We ran r2SCAN on Y3Ir7Ga2 [R-3m] and found that its average net Bader charge per Y atom is 1.78 e, its average net Bader charge per Ir atom is -0.90 e and its average net Bader charge per Ga atom is 0.48 e.

When Fe2Ca3Ge4 [C2/m] is calculated with r2SCAN, the average net Bader charge per Ca atom is 1.37 e, the average net Bader charge per Fe atom is 0.06 e and the average net Bader charge per Ge atom is -1.06 e.

We ran r2SCAN+rVV10 on CsGeIBr2 [P4/mmm] and found that its average net Bader charge per Cs atom is 0.85 e, its average net Bader charge per Ge atom is 0.91 e, its average net Bader charge per I atom is -0.52 e and its average net Bader charge per Br atom is -0.62 e.

We ran r2SCAN on In3ZnPt2Y3 [P-62m] and found that its average net Bader charge per Y atom is 1.71 e, its average net Bader charge per Pt atom is -1.88 e, its average net Bader charge per Zn atom is -0.63 e and its average net Bader charge per In atom is -0.25 e.